First-principles data

With rev-vdW-DF2, we obtain for Ru(cyclo[C(CHCH3)CHCHCHCH])(EtCp) adsorbed on Al-terminated RuAl(100) (remark: a bond is so stretched that an adsorbate may be little more than its pieces) a shortest Ru–Al bond length between adsorbate and surface of 2.58 Å, a minimum Ru-Ru bond length between adsorbate and surface of 3.12 Å, a shortest C–Al bond length between adsorbate and surface of 2.17 Å, a longest C-C bond length in the adsorbate of 1.54 Å and a max. Ru-C bond length (adsorbate) of 2.30 Å.